DFT results

BaPt3 [R-3m]
functional: optPBE-vdW
remark: doubtful
average band velocity magnitude at EF: 5.698 10⁵ m/s